1. Ti2TaMn [P4/mmm], (110) slab, 4.2 Å thick layer: TM density of states within about 0.2 eV of the Fermi level 1.191 states/eV per atom
2. Ni15Sn4Sb [P4/mmm]: r2SCAN energy of formation -0.1 eV/atom
3. Hf4AuS8 [F-43m], (001) slab, 5.2 Å thick layer: r2SCAN work function 3.9 eV
4. In4Se3S [P6_3mc], point defect As_S, 1 out of 6: MS0 (remark: doubtful) net spin moment of the cell 0.125 μB, largest spin moment on one atom 0.030 μB
5. MoPtPd [Imm2], (110) surface, 11.2 Å film: r2SCAN density of states within about 0.2 eV of the Fermi level 0.845 states/eV per atom
6. Ag2RhCl6 [R-3], 2D form, layer count 2: r2SCAN+D3(BJ)-ATM+SOC density of states within about 0.2 eV of the Fermi level 1.232 states/eV per atom
7. SnGe3 [C2/m], neutral point defect V_Sn (next to 4 Ge), in the tin-rich limit, using a cell of 32 atoms: r2SCAN+rVV10 defect formation energy 2.7 eV
8. Nb5Se4 [I4/m], (001) surface, 6.8 Å film: MS0 work function 3.9 eV
9. Ca4YIn5 [P4/mmm], (110) slab, 5.4 Å thick layer: LDA work function 3.4 eV
10. WTiMo2S8 [Imm2], neutral point defect V_Mo, supercell of 24 atoms: GFN1-xTB (tight binding) (remark: doubtful: the cell, or its vacuum, may be too small for this result) density of states within about 0.4 eV of the Fermi level 0.537 states/eV per atom
11. Sc3Al3N2O6 [C2/m], Sn substituting for Sc (4-fold site), 1 in 6: HSE06 computed widest gap near the Fermi level 0.885 eV, computed gap between filled and empty levels 0.479 eV, net spin moment of the cell 1 μB, largest spin moment on one atom 0.277 μB
12. delafossite CuInO2, point defect Re_In, 1 out of 7: r2SCAN (remark: doubtful) substitution energy 2.6 eV
13. Ta16Ru2C9 [C2/m], middle pair: PBEsol (remark: doubtful) interaction energy of the pair (negative for attraction) -0.127 eV
14. V5GaGe2 [I4/mcm], (101) slab, 10.6 Å thick layer: SOGGA (remark: doubtful: it includes the strain energy of another functional's geometry) surface energy 2.4 J/m2
15. Sr2MnRh4Sb3 [P-4m2], Bi substituting for Sb (4-fold site), 16.7% Bi: PBEsol+DMFT (remark: not the ground state) largest lasting moment of a d shell in the paramagnet 3.906 μB, largest instantaneous moment of a d shell 3.996 μB
16. Mg2Cd2SeTe3 [C2]: r2SCAN lattice constant a 9.040 Å, lattice constant b 12.79 Å, lattice constant c 9.032 Å